formula & space group & system & theory & remark & result \\
\hline
Ag3Hf & #129 & neutral interstitial H, Hf-rich environment, 32 atoms per supercell & SG4 & doubtful: it includes the strain energy of another functional's geometry & formation energy E_f -0.5 eV \\
BaAu2SiSe4 & I222 & neutral Si-on-Au antisite, 32-atom cell & rev-vdW-DF2 & - & total spin moment ms of the cell 0.908 μB; highest spin magnetic moment among all atomic sites 0.126 μB \\
RuCuAl4 & - & (100) film, about 12 Å thick, with Ga for the outermost Al & r2SCAN meta-GGA & - & density of states N(E) averaged over approximately EF ± 0.2 eV 0.388 states/eV per atom \\
ordered Hf0.5Ti0.5C & #160 & - & r2SCAN meta-GGA & - & ΔEf -1.0 eV per atom \\
Au6CaGe2 & #123 & neutral Ca interstitial, simulation box of 36 atoms & HSE06 hybrid DFT & - & density of states N(E) averaged over approximately EF ± 0.4 eV 0.257 states/eV per atom \\
CsReF6 & R-3 & (11-20) surface, 8.0 Å film & r2SCAN meta-GGA & - & E_vac − E_CBM 5.5 eV \\
HgZn4Se3STe & Pm & - & Stillinger-Weber (force field) & - & G_Hill 26.22 GPa; Hill Young's modulus EH 70.31 GPa; max. Γ phonon freq. (computed cell) 419.5 cm⁻¹; excess enthalpy over a mechanical mixture of R3m HgZn4Se4Te and R3m HgZn4S4Te 5.730 meV per atom; Poisson's ratio (Voigt–Reuss–Hill average) 0.341; polycrystalline longitudinal sound velocity 4.287 km s⁻¹ \\
Ga3In5S3Se5 & #156 & - & DFT-LDA & - & calculated largest energy gap near the Fermi level 0.332 eV; calculated occupied-unoccupied gap 0.332 eV \\
Co3NiPd3 & #160 & - & r2SCAN meta-GGA & - & density of states N(E) averaged over approximately EF ± 0.2 eV 0.825 states/eV per atom; spin polarization near EF -66.14 %; highest spin magnetic moment among all atomic sites 2.104 μB \\
FeCoGe4 & Cmmm & - & HSE06 hybrid DFT & doubtful & average volume per atom 17 Å3/atom \\
ordered InP0.6As0.4 & #12 & - & HSE06 hybrid DFT & - & density of states N(E) averaged over approximately EF ± 0.4 eV 0.399 states/eV per atom \\
FeMn2Sn & #63 & - & DFT (PBEsol) & - & density of states N(E) averaged over approximately EF ± 0.4 eV 0.866 states/eV per atom; spin polarization near EF 19.55 %; highest spin magnetic moment among all atomic sites 1.721 μB; excess enthalpy over a mechanical mixture of P63/mmc Mn3Sn and P63/mmc Fe3Sn -15.77 meV per atom \\
YZrN2 & P4/mmm & (110) surface, 9.4 Å film & r2SCAN meta-GGA & - & density of states N(E) averaged over approximately EF ± 0.2 eV 0.172 states/eV per atom \\
NiTi2 & #227 & Sn at the Ni position, substitution level 1/8 & MS1 & - & density of states N(E) averaged over approximately EF ± 0.4 eV 1.155 states/eV per atom \\
(100)-oriented CrB-type niobium monoboride surface & - & 8.2 Å thick & DFT (PBEsol) & - & surface energy per unit area 4.2 J/m² \\
Al4AsGa4N7 & #8 & B at the Al position (site 1 of 4), substitution level 1/8 & DFT (PBEsol) & doubtful: this method may have relaxed the cell to another structure than the given one & density of states N(E) averaged over approximately EF ± 0.4 eV 0.053 states/eV per atom \\
HgZn5Se6 & P1 & neutral Hg-on-Zn antisite (site 1 of 5), 24-atom cell, from the pure elements & vdW-DF2 & doubtful: it includes the strain energy of another functional's geometry & formation energy E_f 2.3 eV \\
L12 CrPt3 & Pm-3m & In substituting for Cr, 1 in 8 & DFT (PBEsol) & doubtful & total spin moment ms of the cell 18.18 μB \\
AlCuPt2 & #139 & neutral Cu vacancy, supercell size: 32 atoms, reference: pure elements & DFT (PBEsol) & - & formation energy E_f 0.8 eV \\
(100)-oriented Ga2Hf2W surface & #127 & 13.8 Å thick & v2-sregTM & - & density of states N(E) averaged over approximately EF ± 0.2 eV 0.841 states/eV per atom \\
Al4Ge2Mg2Rh & #12 & neutral Ge vacancy, supercell size: 36 atoms, reference: pure elements & PET-OMAD-S (machine-learned potential) & - & formation energy E_f 1.5 eV \\
InS & Pnnm & Ga substituting for In, 1 in 16 & MACE-MPA-0+D3(BJ) (machine-learned potential) & doubtful: it relaxed to a cell whose proportions differ from the given one's by over 8% & substitutional energy 0.1 eV \\
(110)-oriented AuFe2Pd3 surface & #123 & 5.8 Å thick & HSE06 hybrid DFT & doubtful & density of states N(E) averaged over approximately EF ± 0.2 eV 0.293 states/eV per atom; spin polarization near EF -22.48 % \\
ordered CdS0.6Se0.4 & #71 & neutral S vacancy (site 1 of 2), simulation box of 30 atoms & HSE06 hybrid DFT & - & calculated largest energy gap near the Fermi level 0.638 eV; calculated occupied-unoccupied gap 0.000 eV \\
GaIn5P6 & #5 & - & SevenNet-0 (machine-learned potential) & - & lowest optical phonon frequency at Γ (imaginary shown as negative) 71.85 cm⁻¹ \\
(010)-oriented Pd5Se4 surface & #14 & 4.6 Å thick & HSE06 hybrid DFT & - & calculated band gap Eg 0.0 eV \\
Ca2La2Ru & #123 & neutral Ca-on-La antisite defect, supercell size: 30 atoms, reference: pure elements & r2SCAN meta-GGA & - & formation energy E_f 0.2 eV \\
Ga8P3As5 & Cm & neutral As vacancy (site 2 of 5), 32-atom cell & DFT (PBEsol) & - & calculated occupied-unoccupied gap 0.000 eV \\
AsCuSr & #194 & Pb at the Cu position, substitution level 1/8 & DFT-LDA & doubtful: it includes the strain energy of another functional's geometry & substitutional energy 1.7 eV \\
F6K2NaZn & - & (110)-oriented slab, ca. 9 Å thick & DFT (PBEsol) & - & density of states N(E) averaged over approximately EF ± 0.2 eV 0.791 states/eV per atom \\
Sc3Rh2Al & P4/mmm & (110) surface, 9.1 Å film & MACE-MPA-0 (machine-learned potential) & - & surface energy per unit area 1.3 J/m² \\
(010)-oriented AgCl6CrTl2 surface & #12 & 13.8 Å thick & HISS & - & highest spin magnetic moment among all atomic sites 2.868 μB \\